Computed values

Crystal & Symmetry & System & Functional & Result \\
\hline
UH2O4 & Cmce & Np substituting for U, 1 in 8 & HSE & calculated HOMO-LUMO gap 3.427 eV; net magnetic moment of the simulation cell (spin only) 1 μ_B; maximum local spin moment 1.126 μ_B \\
Cu3AsS4 & Pmn21 & - & r²SCAN & electronic DOS in a window of about ±0.4 eV centered on the Fermi energy 0.146 states/eV per atom \\